DFT results

cubic EuHg (space group Pm-3m) was studied in DFT-r2SCAN, where its E_form equals -0.6 eV/atom.